Simulation summary

According to LAK on r2SCAN geometries, the 42 Zn atoms in amorphous indium gallium zinc oxide with an atomic ratio of In:Ga:Zn = 1:3:6 (undefected host, quenched structure no. 5) (remark: such values missed their lab check; a learned potential made the glass) has an average magnitude of the ⁶⁷Zn quadrupole coupling constant C_Q over all Zn atoms of 20.9 MHz, a mean absolute value of C_Q (e²qQ/h) for ⁶⁷Zn in the 32 ZnO4 polyhedra of 20.6 MHz and a mean absolute value of C_Q (e²qQ/h) for ⁶⁷Zn in the 9 ZnO5 polyhedra of 17.3 MHz.